DFT results

1. silanol-terminated SiO₂ (α-cristobalite, (101) face) with 4.9 single ≡Si–OH sites per nm², C atom (in a molecule with no bond to the surface; bonded to O and 2 C; one of 2 alike) of intact adsorbed 2,2,6,6-tetramethyl-3,5-heptanedione (enol), at a coverage of 0.61/nm²: r²SCAN ΔSCF on r²SCAN+rVV10 geometries (remark: not checked against measurements) core-level C 1s binding-energy shift (relative to C bonded to O and 2 C in gaseous Hthd, 1.32, 1.37 and 1.51 Å from its heavy neighbours) 0.50 eV, initial-state part of the C 1s shift (relative to C bonded to O and 2 C in gaseous Hthd, 1.32, 1.37 and 1.51 Å from its heavy neighbours) 1.11 eV, final-state (screening) part of the C 1s shift (relative to C bonded to O and 2 C in gaseous Hthd, 1.32, 1.37 and 1.51 Å from its heavy neighbours) -0.61 eV